Calculated properties

formula & symmetry & case & functional & remark & result \\
\hline
Cd5Te4Se & P3m1 & interstitial Cu & r2SCAN+rVV10 & - & ΔV on adding one Cu atom 16.8 Å3; Δμ_tot of the cell upon incorporation of a single Cu atom 0.00 μB \\
Bi₃Ca₃Pt₂ & No. 63 & (001)-oriented surface & r2SCAN & - & surface energy per unit area 0.53 J/m2 \\
AsS₂ & No. 5 & - & rev-vdW-DF2 & - & calculated VBM–CBM gap 1.39 eV \\
β-CrO₄P & - & - & r2SCAN+U+rVV10 & - & spin-spiral stabilization energy relative to the most stable collinear configuration 0.3 meV per magnetic atom \\
O₈S₂Sm₂Ta₃ & No. 58 & (110)-oriented surface & r2SCAN & - & surface energy per unit area 1.10 J/m2 \\
Cu₂HgS₃SeSn & No. 8 & - & r2SCAN & - & V/N 22.1 Å3/atom \\
TiV₃ & No. 65 & - & r2SCAN & - & max. atomic moment 1.08 μB; saturation magnetization 0.00 T; abs((N_↑ − N_↓)/(N_↑ + N_↓)) at EF 0.00 %; energy gain of the FM state over the most stable alternative spin configuration -34 meV per magnetic atom \\
AgSnTm & No. 186 & - & r2SCAN+rVV10 & 4f levels left out & calculated VBM–CBM gap 0.00 eV \\